compound, symmetry, theory, remark, top optical phonon [cm-1]
monoclinic Sn8SSe3Te4, C2/m, PET-MAD-S 1.6 (machine-learned potential), without LO-TO splitting, 130